Compound	Space group	System	Functional	Remark	Result
SrMnO2I	#63	-	r²SCAN+U	-	rms displacement at 298 K (O, a) 0.080 Å; rms displacement at 298 K (O, b) 0.133 Å; rms displacement at 298 K (O, c) 0.078 Å; rms displacement at 298 K (I, a) 0.118 Å; rms displacement at 298 K (I, b) 0.127 Å; rms displacement at 298 K (I, c) 0.120 Å
SrGaIrO5	C2/c	-	HSE	-	electronic permittivity 6.55; refractive index 2.56; birefringence 0.854; reflectance below the gap 0.192; electronic polarisability 16.1 Å³ per formula unit
PrAuAl	#62	-	r²SCAN	-	plasma energy (a) 3.1 eV; plasma energy (b) 3.5 eV; plasma energy (c) 2.8 eV
antiferroelectric sodium cyanide	#59	valence-band holes	HSE06 + SOC	-	highest power factor over relaxation time (300 K) 12 ×10¹⁰ W/(m K² s); highest power factor over relaxation time (600 K) 27 ×10¹⁰ W/(m K² s); highest power factor over relaxation time (900 K) 38 ×10¹⁰ W/(m K² s)
K2PdS2	#71	temp. 300 K	r²SCAN	-	frequency below which heat is carried in 100 nm grains (50%) 78 cm-1; frequency below which heat is carried in 100 nm grains (90%) 150 cm-1
barium metatantalate	#12	-	r²SCAN	-	highest phonon frequency 877 cm-1; highest longitudinal phonon frequency at gamma 877 cm-1; mean phonon frequency 350 cm-1; Debye temperature of the mean phonon frequency 670 K; widest phonon gap 0 cm-1; zero point energy 65.0 meV/atom
Sc3InS6	#146	valence-band holes	r²SCAN + SOC	-	highest power factor over relaxation time (with a coefficient of at least 100 microvolt per K, 300 K) 8.6 ×10¹⁰ W/(m K² s)
BaSi4O9	P-6c2	at 300 K	r²SCAN	-	frequency below which heat is carried (50%) 124 cm-1; frequency below which heat is carried (90%) 385 cm-1
anorthite (CAS2)	#2	valence-band holes	r²SCAN + SOC	The holes are so heavy that they may hop rather than move in bands, which the calculation assumes	Seebeck coefficient at 600 K (doping 1e+18 per cm³) 805 μV/K; Seebeck coefficient at 600 K (doping 1e+19 per cm³) 606 μV/K; Seebeck coefficient at 600 K (doping 1e+20 per cm³) 408 μV/K; Seebeck coefficient at 600 K (doping 1e+21 per cm³) 212 μV/K
BaVN2	#64	-	r²SCAN	-	rms displacement along one axis at 0 K (Ba) 0.038 Å; rms displacement along one axis at 0 K (V) 0.039 Å; rms displacement along one axis at 0 K (N) 0.061 Å
SnP2O7	P-1	at 600 K	r²SCAN	-	frequency below which heat is carried in 100 nm grains (50%) 78 cm-1; frequency below which heat is carried in 100 nm grains (90%) 414 cm-1
Y2Ti2O5Se2	#139	temp. 300 K	r²SCAN	-	lattice thermal conductivity (a) 7.2 W/(m K); lattice thermal conductivity (b) 7.2 W/(m K); lattice thermal conductivity (c) 2.8 W/(m K)
LuCuS2	Pnma	-	r²SCAN	without LO-TO splitting	top optical phonon 370 cm-1
α-PbO2-type SnO2	Pbcn	electrons	HSE06 + SOC	-	highest power factor over relaxation time (300 K) 2.0 ×10¹⁰ W/(m K² s); highest power factor over relaxation time (600 K) 5.4 ×10¹⁰ W/(m K² s); highest power factor over relaxation time (900 K) 9.7 ×10¹⁰ W/(m K² s)
RbFeS2	#15	-	r²SCAN+rVV10	-	vibrational free energy (50 K) 34 meV/atom; vibrational free energy (100 K) 29 meV/atom; vibrational free energy (200 K) 8 meV/atom; vibrational free energy (298 K) -24 meV/atom; vibrational free energy (600 K) -162 meV/atom; vibrational free energy (1000 K) -404 meV/atom
half-Heusler ZrRhSb	-	valence-band holes	HSE06 + SOC	-	Seebeck coefficient at 600 K (doping 1e+18 per cm³) 613 μV/K; Seebeck coefficient at 600 K (doping 1e+19 per cm³) 416 μV/K; Seebeck coefficient at 600 K (doping 1e+20 per cm³) 229 μV/K; Seebeck coefficient at 600 K (doping 1e+21 per cm³) 94 μV/K